formula  space group  method  remark  second-harmonic coefficient (d32) [pm/V]  second-harmonic coefficient (d11) [pm/V]  second-harmonic coefficient (d31) [pm/V]  second-harmonic coefficient (d33) [pm/V]  second-harmonic coefficient (d13) [pm/V]  second-harmonic coefficient (d12) [pm/V]
Ba2N2O11Ti6  Cm  r2SCAN  signs depend on the cell's orientation  5.50  1.93  1.51  1.12  0.70  0.01